compound	symmetry	case	theory	remark	result
a 3-atom Ru cluster on bare C54-TiSi2(001)	-	lowest form found, including any reaction with the surface	RPBE	the same calculation in r2SCAN+rVV10 missed its lab check; may include a change of the surface itself; it reacts with the surface, and a lower structure may well be missing; the thin slab distorts; the surface is metastable, as it has a lower form	binding energy per atom against isolated adatoms (positive if bound) 0.25 eV; energy per atom relative to the bulk metal -1.18 eV; binding energy per atom against free atoms (positive if bound) 7.16 eV
Al3Zr	I4/mmm	freestanding 0.83 nm (101) film, D0_23 structure, 17-layer slab, both surfaces Al-terminated, cut plane 0.49 Å above the next Al layer	PBEsol + non-self-consistent spin-orbit coupling on rescaled r2SCAN geometries	-	density of states at the Fermi level 0.635 states/(eV atom)